Relaxed structures from a DFT study of N on O's site near the interface of SiO2 on the polar faces of GaN

They can include metastable forms and reference structures, such as a clean host or a free molecule. Learned potentials proposed many of the starting structures, and made any amorphous part.

A periodic cell (Ga79H6N76O72Si33, charge +3), relaxed in r2SCAN:
266
Lattice="11.4786 0 0 -0.4415 11.4701 0 0.483 -0.349 25.1699" pbc="T T T"
N 2.285 8.871 0.43
N 8.436 7.223 0.524
N 4.58 11.137 0.593
N 9.367 4.202 0.699
N 6.234 4.903 0.743
N 3.21 5.756 0.705
N 0.101 6.5 0.707
N 5.394 8.04 0.676
N 1.87 0.478 0.848
N 0.997 3.487 0.844
N 10.692 9.584 0.826
N 7.706 10.379 0.849
N 10.303 1.207 0.906
N 7.185 1.947 0.894
N 4.098 2.744 0.962
Ga 1.866 7.084 1.235
Ga 10.237 7.755 1.234
Ga 4.057 9.373 1.192
Ga 3.703 0.904 1.323
Ga 11.109 4.758 1.341
Ga 8 5.449 1.254
Ga 4.985 6.229 1.348
Ga 7.179 8.574 1.314
Ga 1.012 10.109 1.304
Ga 6.741 0.136 1.367
Ga 8.965 2.45 1.421
Ga 2.751 4.018 1.415
Ga 0.55 1.724 1.49
Ga 5.868 3.207 1.51
Ga 9.44 10.912 1.485
N 1.89 7.07 3.232
N 10.241 7.798 3.239
N 4.083 9.34 3.213
N 6.745 0.143 3.348
N 3.668 0.91 3.326
N 11.139 4.741 3.314
N 8.053 5.513 3.258
N 4.981 6.28 3.303
N 7.179 8.56 3.283
N 1.011 10.093 3.281
N 0.574 1.696 3.424
N 8.945 2.453 3.388
N 5.864 3.207 3.434
N 2.76 3.995 3.362
N 9.407 10.868 3.423
Ga 1.905 0.399 3.945
Ga 9.369 4.253 3.939
Ga 6.307 5.014 3.948
Ga 3.207 5.794 3.905
Ga 0.115 6.544 3.863
Ga 8.499 7.28 3.908
Ga 5.402 8.073 3.894
Ga 2.34 8.836 3.899
Ga 10.732 9.562 3.921
Ga 4.535 11.101 3.929
Ga 10.28 1.191 4.008
Ga 7.188 1.921 3.992
Ga 4.079 2.696 3.973
Ga 0.993 3.494 3.972
Ga 7.627 10.337 3.95
N 1.896 0.403 5.931
N 4.088 2.705 5.949
N 0.999 3.478 5.926
N 9.372 4.247 5.911
N 6.303 5.012 5.912
N 3.228 5.785 5.864
N 0.13 6.545 5.853
N 8.505 7.293 5.898
N 5.422 8.073 5.9
N 2.349 8.848 5.883
N 10.74 9.582 5.896
N 7.635 10.342 5.944
N 4.547 11.109 5.919
N 10.288 1.178 5.984
N 7.185 1.931 5.953
Ga 6.748 0.151 6.531
Ga 3.661 0.908 6.527
Ga 0.591 1.693 6.542
Ga 8.946 2.461 6.539
Ga 5.868 3.23 6.53
Ga 2.763 4.016 6.496
Ga 11.147 4.76 6.479
Ga 8.054 5.514 6.538
Ga 4.981 6.28 6.514
Ga 1.908 7.054 6.462
Ga 10.28 7.808 6.489
Ga 7.188 8.559 6.526
Ga 4.104 9.338 6.538
Ga 1.011 10.093 6.533
Ga 9.418 10.842 6.523
N 2.751 4.035 8.449
N 11.144 4.753 8.437
N 1.945 7.059 8.407
N 6.765 0.154 8.535
N 3.672 0.904 8.52
N 8.941 2.446 8.507
N 5.872 3.231 8.509
N 8.044 5.508 8.52
N 4.998 6.275 8.496
N 10.285 7.821 8.459
N 1.004 10.096 8.537
N 9.425 10.831 8.536
N 0.608 1.691 8.557
N 7.205 8.57 8.573
N 4.122 9.35 8.558
Ga 4.063 2.75 9.01
Ga 0.177 6.546 8.964
Ga 1.925 0.386 9.139
Ga 10.278 1.175 9.053
Ga 7.176 1.945 9.145
Ga 1.007 3.534 9.076
Ga 9.393 4.239 9.087
Ga 3.228 5.79 9.131
Ga 8.561 7.263 9.098
Ga 5.425 8.026 9.109
Ga 2.324 8.804 9.104
Ga 7.656 10.374 9.051
Ga 4.574 11.147 9.141
Ga 6.282 5.005 9.186
Ga 10.741 9.552 9.191
N 0.248 6.561 10.84
N 4.004 2.78 10.907
N 10.292 1.156 11.01
N 9.391 4.234 11.037
N 7.156 1.92 11.122
N 0.957 3.545 11.109
N 3.255 5.796 11.067
N 8.565 7.264 11.101
N 2.36 8.819 11.072
N 6.242 4.992 11.226
N 5.457 8.063 11.168
N 10.755 9.507 11.239
O 7.692 10.365 11.181
N 4.588 11.165 11.229
N 1.932 0.41 11.27
Ga 0.568 1.731 11.39
Ga 4.101 9.351 11.436
Ga 7.253 8.535 11.479
Ga 3.724 1.069 11.642
Ga 8.96 2.461 11.638
Ga 5.75 3.164 11.632
Ga 11.122 4.896 11.574
Ga 8.048 5.443 11.748
Ga 10.391 7.616 11.669
Ga 2.759 4.045 11.754
Ga 1.913 7.009 11.769
Ga 9.563 10.898 11.807
Ga 4.913 6.266 11.943
Ga 1.073 10.028 11.887
Ga 6.707 0.293 12.087
O 10.642 6.099 13.045
O 4.958 2.119 13.152
H 2.767 3.929 13.28
H 1.738 6.903 13.28
O 8.971 2.228 13.415
O 8.195 5.428 13.543
N 7.236 8.507 13.601
O 1.288 9.656 13.64
O 9.654 11.251 13.569
O 4.787 6.479 13.768
Si 9.622 5.641 14.254
Si 9.555 1.082 14.375
N 6.817 8.051 14.504
Si 6.861 0.12 14.58
Si 4.964 2.553 14.721
O 6.125 3.653 14.885
O 10.158 4.319 14.983
O 3.157 8.152 14.952
Si 2.164 9.444 14.958
O 3.162 10.772 15.029
Si 3.928 6.719 15.136
O 8.248 0.538 15.221
O 2.865 5.482 15.291
O 9.627 6.889 15.292
O 5.737 10.304 15.333
O 5.545 1.084 15.388
O 10.646 1.733 15.363
O 3.558 2.893 15.381
O 1.014 3.533 15.671
Si 10.92 3.242 15.923
Si 2.514 4.047 15.957
Si 4.416 11.038 15.975
O 7.463 5.779 16.069
Si 6.82 4.293 16.229
O 1.324 9.449 16.304
O 4.811 6.798 16.531
Si 8.578 6.904 16.523
O 7.89 3.21 16.743
O 8.119 8.45 16.731
O 10.344 9.918 16.924
O 5.612 4.442 17.291
O 10.358 3.321 17.452
O 2.663 4.133 17.527
O 4.177 10.949 17.516
Si 0.341 9.599 17.563
Si 8.889 9.614 17.58
O 7.89 10.874 17.747
Si 5.281 5.938 17.871
O 9.187 6.425 17.928
Si 8.845 3.146 18.076
O 0.376 8.193 18.37
O 0.844 10.822 18.517
O 6.642 6.398 18.672
O 8.625 1.749 18.834
Si 2.734 4.904 18.94
O 4.07 5.837 18.922
Si 4.819 -0.087 19.109
Si 7.945 0.3 19.067
O 8.368 4.316 19.098
O 1.442 5.848 19.146
Si 8.166 5.93 19.107
O 9.269 9.161 19.081
O 6.352 0.38 19.207
O 3.907 1.227 19.299
Si 0.943 7.315 19.616
O 2.832 3.705 19.991
O 3.975 10.085 19.992
Si 1.127 -0.114 20.062
O 2.234 8.08 20.211
O 1.561 1.432 20.287
Si 3.032 2.146 20.335
Si 9.372 10.086 20.422
O 8.074 11.05 20.404
O 8.602 6.585 20.501
O 10.627 11.098 20.471
O 11.229 7.095 20.704
Si 2.82 9.402 20.938
O 1.633 10.495 21.041
Si 9.769 7.342 21.346
O 9.48 8.93 21.525
O 3.878 2.211 21.702
O 5.333 0.071 22.297
O 3.217 8.957 22.45
Si 4.8 1.495 22.806
O 9.661 6.746 22.868
O 5.709 8.977 23.383
O 4.917 4.5 23.483
O 11.061 4.575 23.535
O 1.111 7.65 23.497
O 9.747 2.227 23.626
O 6.016 2.254 23.573
O 8.353 4.429 23.634
O 2.316 5.047 23.55
O 1.109 1.202 23.724
O 6.954 6.571 23.651
Ga 5.587 10.719 23.742
O 7.773 -0.235 23.802
O 4.251 6.935 23.793
O 8.294 8.642 23.845
Si 2.271 8.71 23.769
O 9.898 10.658 23.824
Ga 0.747 5.899 23.905
O 1.611 10.203 23.873
O 3.694 1.015 23.961
Si 9.778 3.771 24.038
Ga 6.592 4.021 23.95
Si 8.506 7.055 23.956
Ga 10.843 0.902 24.092
Si 3.765 5.399 24.07
Si 5.717 7.578 24.068
Si 8.43 10.18 24.242
Si 2.291 0.282 24.254
H 7.642 1.566 25.036
H 1.488 3.081 24.989
H 11.12 9.361 24.979
H 4.673 2.422 25.116

A periodic cell (Ga79H6N76O72Si33, charge +2, net moment 1 μB), relaxed in r2SCAN:
266
Lattice="11.4786 0 0 -0.4415 11.4701 0 0.483 -0.349 25.1699" pbc="T T T"
N 2.286 8.865 0.433
N 8.438 7.216 0.521
N 4.579 11.132 0.601
N 9.367 4.195 0.703
N 6.233 4.894 0.744
N 3.208 5.748 0.712
N 0.102 6.493 0.714
N 5.393 8.031 0.684
N 1.875 0.476 0.848
N 0.999 3.48 0.849
N 10.695 9.579 0.829
N 10.304 1.201 0.91
N 7.186 1.939 0.897
N 7.706 10.373 0.854
N 4.099 2.735 0.964
Ga 1.867 7.078 1.245
Ga 10.238 7.749 1.239
Ga 4.057 9.367 1.202
Ga 3.705 0.897 1.338
Ga 11.11 4.751 1.349
Ga 7.999 5.442 1.258
Ga 7.18 8.566 1.319
Ga 1.016 10.106 1.309
Ga 6.742 0.129 1.377
Ga 8.966 2.443 1.429
Ga 2.753 4.01 1.424
Ga 4.985 6.219 1.356
Ga 0.552 1.716 1.497
Ga 5.869 3.199 1.515
Ga 9.441 10.905 1.491
N 1.894 7.063 3.238
N 10.244 7.792 3.24
N 4.085 9.334 3.219
N 3.672 0.902 3.334
N 11.143 4.732 3.319
N 8.054 5.504 3.259
N 4.982 6.27 3.307
N 7.182 8.551 3.284
N 1.015 10.087 3.284
N 6.746 0.135 3.352
N 0.578 1.688 3.428
N 8.947 2.444 3.393
N 5.866 3.197 3.437
N 2.764 3.987 3.368
N 9.41 10.86 3.425
Ga 9.371 4.245 3.946
Ga 3.21 5.785 3.92
Ga 0.118 6.537 3.871
Ga 8.502 7.272 3.914
Ga 5.404 8.064 3.903
Ga 2.344 8.829 3.911
Ga 10.736 9.555 3.929
Ga 4.538 11.092 3.945
Ga 1.909 0.391 3.959
Ga 10.284 1.183 4.018
Ga 7.189 1.912 4.005
Ga 4.083 2.688 3.988
Ga 0.999 3.485 3.984
Ga 6.308 5.005 3.958
Ga 7.63 10.33 3.959
N 1.905 0.394 5.938
N 1.008 3.47 5.933
N 9.376 4.238 5.913
N 6.303 5 5.916
N 3.232 5.774 5.877
N 0.136 6.537 5.854
N 8.51 7.284 5.895
N 5.425 8.063 5.898
N 2.355 8.841 5.891
N 10.748 9.575 5.899
N 7.639 10.335 5.941
N 4.552 11.1 5.929
N 10.294 1.17 5.988
N 7.186 1.92 5.96
N 4.092 2.695 5.956
Ga 8.949 2.451 6.548
Ga 2.772 4.005 6.52
Ga 11.153 4.753 6.485
Ga 8.055 5.506 6.545
Ga 4.988 6.274 6.531
Ga 1.913 7.047 6.476
Ga 10.284 7.801 6.496
Ga 7.191 8.551 6.534
Ga 9.421 10.831 6.533
Ga 6.754 0.139 6.554
Ga 3.668 0.901 6.551
Ga 0.6 1.683 6.555
Ga 5.871 3.218 6.551
Ga 4.112 9.327 6.557
Ga 1.018 10.086 6.552
N 11.152 4.747 8.434
N 1.949 7.054 8.416
N 6.774 0.138 8.55
N 3.682 0.899 8.534
N 8.944 2.435 8.509
N 5.875 3.214 8.523
N 2.764 4.022 8.473
N 8.041 5.496 8.514
N 5.008 6.268 8.507
N 10.291 7.813 8.458
N 7.209 8.558 8.543
N 9.433 10.82 8.529
N 0.621 1.682 8.558
N 4.134 9.337 8.566
N 1.015 10.093 8.552
Ga 10.289 1.163 9.049
Ga 0.18 6.54 8.977
Ga 4.074 2.736 9.063
Ga 1.01 3.525 9.088
Ga 9.397 4.236 9.08
Ga 3.238 5.789 9.146
Ga 8.555 7.258 9.099
Ga 5.449 8.02 9.138
Ga 2.337 8.798 9.123
Ga 7.667 10.346 9.079
Ga 1.941 0.383 9.174
Ga 7.18 1.931 9.165
Ga 6.281 4.987 9.208
Ga 10.747 9.544 9.199
Ga 4.577 11.136 9.171
N 0.25 6.553 10.851
N 10.306 1.154 10.993
N 4.019 2.766 10.963
N 9.393 4.232 11.016
N 7.164 1.896 11.147
N 0.955 3.542 11.107
N 3.262 5.805 11.074
N 8.567 7.24 11.06
N 2.37 8.818 11.086
O 7.734 10.329 11.116
N 6.236 4.961 11.24
N 5.477 8.049 11.183
N 10.76 9.501 11.246
N 4.591 11.148 11.232
N 1.954 0.417 11.292
Ga 0.579 1.728 11.407
Ga 4.118 9.331 11.472
Ga 8.971 2.461 11.618
Ga 11.116 4.889 11.586
Ga 7.27 8.486 11.623
Ga 5.761 3.128 11.713
Ga 8.046 5.438 11.726
Ga 10.375 7.602 11.668
Ga 3.757 1.064 11.759
Ga 2.759 4.054 11.757
Ga 1.913 7.009 11.783
Ga 9.572 10.904 11.794
Ga 1.081 10.031 11.897
Ga 6.751 0.212 12.047
Ga 4.925 6.26 11.969
O 10.619 6.089 13.053
O 4.94 1.996 13.235
H 2.71 4.011 13.275
H 1.719 6.934 13.291
O 9.115 2.365 13.392
O 8.154 5.443 13.517
O 10.097 -0.132 13.551
N 7.815 8.598 13.552
O 1.263 9.713 13.656
O 4.802 6.509 13.782
Si 9.563 5.675 14.251
N 7.772 9.49 14.288
Si 9.572 1.184 14.367
Si 6.811 11.078 14.392
Si 4.867 2.559 14.802
O 6.049 3.678 14.845
O 3.232 8.287 14.863
Si 2.192 9.539 14.95
O 10.035 4.37 15.044
O 3.109 10.902 15.031
O 8.218 0.636 15.134
Si 3.924 6.827 15.119
O 3.42 3.127 15.189
O 2.762 5.685 15.306
O 9.571 6.933 15.277
O 5.64 10.472 15.292
O 10.634 1.796 15.411
O 0.918 3.711 15.669
O 5.189 1.347 15.816
Si 2.435 4.211 15.898
Si 4.807 -0.218 15.983
Si 10.857 3.324 15.957
O 7.371 5.834 16.01
Si 6.748 4.331 16.172
O 1.356 9.423 16.301
O 4.78 6.883 16.533
Si 8.499 6.923 16.487
O 7.841 3.289 16.727
O 8.051 8.461 16.756
O 10.352 9.843 16.882
O 5.552 4.497 17.251
O 10.3 3.368 17.49
O 2.638 4.199 17.47
Si 0.35 9.552 17.539
O 4.147 10.806 17.494
Si 8.895 9.603 17.56
O 7.949 10.904 17.701
Si 5.238 5.987 17.846
O 9.119 6.412 17.884
Si 8.77 3.19 18.068
O 0.387 8.145 18.347
O 0.813 10.777 18.514
O 6.593 6.433 18.664
O 8.542 1.782 18.806
Si 2.725 4.899 18.912
O 4.034 5.869 18.91
Si 4.806 -0.172 19.045
Si 7.93 0.303 19.015
O 8.296 4.338 19.119
Si 8.111 5.952 19.086
O 9.286 9.173 19.067
O 6.339 0.299 19.155
O 1.416 5.802 19.197
O 3.908 1.155 19.26
Si 0.926 7.287 19.616
O 2.871 3.658 19.913
O 3.975 10.038 19.997
Si 1.125 -0.138 20.051
O 2.211 8.05 20.224
O 1.575 1.406 20.261
Si 3.058 2.103 20.279
Si 9.365 10.103 20.406
O 8.075 11.074 20.361
O 8.565 6.618 20.473
O 10.629 11.102 20.488
O 11.196 7.107 20.695
Si 2.813 9.373 20.933
O 1.629 10.471 21.035
Si 9.733 7.358 21.326
O 9.443 8.946 21.516
O 3.9 2.187 21.654
O 5.322 0.048 22.309
O 3.208 8.932 22.45
Si 4.799 1.485 22.785
O 9.635 6.745 22.844
O 5.702 8.971 23.399
O 4.906 4.482 23.494
O 11.051 4.583 23.539
O 1.095 7.654 23.513
O 6.02 2.244 23.55
O 9.751 2.224 23.628
O 8.348 4.421 23.639
O 2.31 5.046 23.556
O 1.104 1.198 23.73
O 6.948 6.564 23.656
O 7.772 -0.241 23.806
O 4.251 6.923 23.799
Si 2.267 8.706 23.77
Ga 5.584 10.715 23.755
O 9.896 10.651 23.831
O 3.684 1.039 23.947
Ga 6.587 4.006 23.95
Ga 0.743 5.9 23.912
O 8.287 8.636 23.852
O 1.623 10.206 23.872
Si 9.776 3.767 24.042
Si 8.5 7.05 23.953
Ga 10.841 0.895 24.097
Si 3.76 5.39 24.079
Si 5.713 7.57 24.078
Si 8.428 10.174 24.247
Si 2.296 0.286 24.252
H 7.645 1.556 25.039
H 1.49 3.074 24.995
H 11.122 9.355 24.982
H 4.664 2.408 25.117

A periodic cell (Ga79H6N76O72Si33, charge +2, net moment 1 μB), relaxed in r2SCAN:
266
Lattice="11.4786 0 0 -0.4415 11.4701 0 0.483 -0.349 25.1699" pbc="T T T"
N 2.288 8.872 0.434
N 8.44 7.223 0.522
N 4.581 11.14 0.601
N 9.368 4.202 0.705
N 6.235 4.903 0.746
N 3.21 5.756 0.716
N 0.103 6.501 0.717
N 5.396 8.038 0.686
N 1.877 0.484 0.848
N 10.696 9.586 0.83
N 10.304 1.208 0.911
N 7.186 1.947 0.899
N 1 3.489 0.85
N 7.708 10.379 0.853
N 4.101 2.744 0.965
Ga 1.868 7.086 1.248
Ga 10.239 7.757 1.242
Ga 4.059 9.374 1.203
Ga 3.707 0.906 1.338
Ga 8.001 5.45 1.261
Ga 7.182 8.573 1.321
Ga 1.017 10.113 1.309
Ga 6.744 0.137 1.377
Ga 8.967 2.451 1.431
Ga 2.754 4.017 1.426
Ga 11.111 4.759 1.352
Ga 4.987 6.227 1.36
Ga 0.553 1.725 1.496
Ga 5.87 3.208 1.518
Ga 9.442 10.912 1.492
N 1.893 7.07 3.241
N 10.244 7.799 3.244
N 4.087 9.342 3.219
N 3.673 0.912 3.333
N 11.142 4.742 3.321
N 8.055 5.513 3.261
N 4.984 6.279 3.312
N 7.183 8.56 3.286
N 1.016 10.095 3.284
N 6.747 0.143 3.352
N 0.578 1.698 3.427
N 8.947 2.455 3.394
N 5.866 3.208 3.44
N 2.764 3.996 3.369
N 9.411 10.869 3.426
Ga 3.211 5.794 3.922
Ga 0.117 6.544 3.876
Ga 8.501 7.28 3.919
Ga 5.406 8.074 3.906
Ga 2.345 8.838 3.911
Ga 10.737 9.563 3.93
Ga 4.539 11.102 3.945
Ga 1.91 0.4 3.956
Ga 10.284 1.193 4.018
Ga 7.189 1.921 4.005
Ga 4.083 2.698 3.989
Ga 0.997 3.495 3.985
Ga 9.371 4.256 3.951
Ga 6.31 5.015 3.964
Ga 7.63 10.338 3.961
N 1.904 0.404 5.932
N 1.005 3.481 5.933
N 9.373 4.252 5.918
N 6.307 5.012 5.925
N 3.233 5.784 5.879
N 0.133 6.543 5.861
N 8.507 7.292 5.901
N 5.427 8.074 5.901
N 2.357 8.849 5.889
N 10.748 9.581 5.9
N 7.64 10.345 5.944
N 4.551 11.11 5.929
N 10.292 1.183 5.986
N 7.183 1.931 5.959
N 4.091 2.707 5.957
Ga 3.666 0.911 6.549
Ga 8.944 2.465 6.546
Ga 2.768 4.015 6.522
Ga 11.15 4.758 6.496
Ga 4.987 6.285 6.534
Ga 1.911 7.056 6.475
Ga 10.281 7.807 6.501
Ga 7.192 8.562 6.54
Ga 1.021 10.096 6.545
Ga 9.423 10.842 6.53
Ga 6.754 0.15 6.554
Ga 0.6 1.693 6.553
Ga 5.869 3.229 6.552
Ga 8.057 5.518 6.563
Ga 4.112 9.338 6.557
N 1.943 7.062 8.415
N 6.774 0.152 8.549
N 3.679 0.911 8.531
N 0.621 1.691 8.549
N 8.933 2.451 8.504
N 5.87 3.228 8.524
N 2.757 4.033 8.474
N 11.144 4.746 8.45
N 8.046 5.511 8.543
N 5.006 6.283 8.509
N 10.283 7.814 8.465
N 1.021 10.103 8.539
N 9.441 10.833 8.523
N 7.213 8.574 8.554
N 4.134 9.348 8.564
Ga 10.284 1.186 9.036
Ga 0.177 6.542 8.978
Ga 4.069 2.747 9.059
Ga 1.008 3.525 9.101
Ga 9.391 4.233 9.111
Ga 3.234 5.799 9.143
Ga 8.55 7.278 9.129
Ga 5.45 8.034 9.143
Ga 2.337 8.807 9.118
Ga 7.675 10.368 9.077
Ga 1.936 0.393 9.171
Ga 7.175 1.944 9.168
Ga 6.277 5 9.21
Ga 10.758 9.548 9.18
Ga 4.577 11.149 9.166
N 0.247 6.547 10.853
N 10.289 1.184 10.966
N 4.008 2.779 10.959
N 7.144 1.922 11.145
N 0.951 3.534 11.126
N 9.382 4.216 11.063
N 3.257 5.812 11.069
N 8.553 7.274 11.124
N 2.369 8.823 11.078
O 7.774 10.367 11.107
N 6.23 4.98 11.239
N 5.487 8.074 11.18
N 10.787 9.489 11.209
N 4.581 11.164 11.224
N 1.945 0.42 11.283
Ga 0.56 1.716 11.439
Ga 4.113 9.345 11.455
Ga 11.118 4.886 11.594
Ga 7.275 8.565 11.636
Ga 3.742 1.073 11.742
Ga 8.95 2.441 11.678
Ga 5.745 3.151 11.705
Ga 8.034 5.45 11.742
Ga 10.387 7.609 11.667
Ga 9.621 10.909 11.731
Ga 2.755 4.063 11.762
Ga 1.913 7.018 11.779
Ga 1.083 10.039 11.903
Ga 4.921 6.279 11.954
Ga 6.71 0.276 12.077
O 10.62 6.081 13.055
O 4.953 1.989 13.218
H 2.733 4.015 13.282
H 1.717 6.932 13.288
O 10.573 -0.072 13.411
O 8.912 2.036 13.435
O 8.154 5.401 13.53
N 7.218 9.014 13.633
O 1.316 9.688 13.647
O 4.77 6.481 13.769
Si 9.573 5.626 14.244
Si 9.701 0.952 14.324
N 7.068 8.073 14.328
Si 6.81 10.813 14.283
Si 4.889 2.526 14.795
O 6.044 3.673 14.851
O 10.052 4.269 14.948
O 3.22 8.238 14.907
O 8.543 -0.032 14.98
Si 2.221 9.523 14.956
O 3.174 10.863 15.021
Si 3.91 6.776 15.122
O 3.434 3.057 15.21
O 2.759 5.62 15.3
O 9.591 6.872 15.284
O 5.69 10.389 15.334
O 10.601 1.713 15.419
O 0.919 3.623 15.648
O 5.27 1.303 15.775
Si 10.849 3.25 15.919
Si 2.431 4.145 15.895
Si 4.427 11.217 15.98
O 7.412 5.777 16.058
Si 6.757 4.288 16.189
O 1.367 9.462 16.301
O 4.79 6.821 16.52
Si 8.513 6.915 16.491
O 7.832 3.209 16.716
O 8.103 8.478 16.709
O 10.369 9.892 16.89
O 5.571 4.452 17.28
O 10.293 3.349 17.449
O 2.615 4.162 17.47
Si 0.364 9.58 17.541
Si 8.906 9.627 17.547
O 4.179 10.815 17.5
O 7.935 10.909 17.716
Si 5.245 5.949 17.849
O 9.129 6.449 17.904
Si 8.774 3.163 18.054
O 0.395 8.167 18.342
O 0.832 10.797 18.522
O 6.592 6.422 18.666
O 8.565 1.774 18.831
Si 2.71 4.886 18.901
O 4.029 5.842 18.899
Si 7.93 0.302 19.038
Si 4.809 -0.162 19.052
O 8.303 4.334 19.077
Si 8.115 5.948 19.082
O 9.285 9.177 19.054
O 6.339 0.321 19.184
O 1.413 5.81 19.169
O 3.899 1.16 19.26
Si 0.929 7.293 19.604
O 2.849 3.659 19.92
O 3.972 10.045 19.999
Si 1.128 -0.137 20.062
O 2.216 8.047 20.222
O 1.574 1.405 20.287
Si 3.054 2.106 20.287
Si 9.366 10.094 20.401
O 8.073 11.061 20.377
O 8.567 6.592 20.482
O 10.628 11.096 20.485
O 11.197 7.102 20.681
Si 2.814 9.372 20.933
O 1.625 10.463 21.043
Si 9.737 7.346 21.322
O 9.444 8.933 21.505
O 3.91 2.197 21.652
O 5.323 0.055 22.312
O 3.212 8.931 22.45
Si 4.804 1.494 22.787
O 9.642 6.747 22.846
O 5.705 8.977 23.401
O 4.907 4.487 23.499
O 11.055 4.587 23.543
O 1.096 7.661 23.515
O 9.751 2.231 23.63
O 6.024 2.252 23.552
O 8.351 4.428 23.641
O 2.312 5.053 23.561
O 1.105 1.204 23.731
O 6.952 6.571 23.657
O 7.774 -0.235 23.807
O 4.255 6.929 23.802
O 8.294 8.642 23.849
Si 2.27 8.711 23.771
Ga 5.586 10.721 23.756
O 9.899 10.657 23.829
O 3.685 1.05 23.947
Ga 0.744 5.907 23.916
O 1.63 10.213 23.873
Si 9.778 3.774 24.045
Ga 6.589 4.014 23.952
Si 8.505 7.055 23.953
Ga 10.841 0.901 24.098
Si 3.763 5.397 24.083
Si 5.717 7.576 24.08
Si 8.43 10.18 24.247
Si 2.298 0.293 24.253
H 7.645 1.566 25.041
H 1.491 3.085 24.996
H 11.122 9.361 24.983
H 4.667 2.417 25.118
